Computed values

crystal  symmetry  system  method  remark  surface energy [J m-2]
HfW2RuO8  Cmm2  (010) surface, 3.4 Å film  DFT (r2SCAN)  -  1.10
Bi2Si2O7(110)  C2/m, no. 12  16.7 Å thick  DFT-PBEsol  -  0.65
Ba3Sr  C2/m  (100) surface, 15.3 Å film  DFT (r2SCAN)  -  0.32
WPd4  I4/m  (001) surface, 7.6 Å film  r²SCAN+SOC  doubtful: it includes the strain energy of another functional's geometry  2.26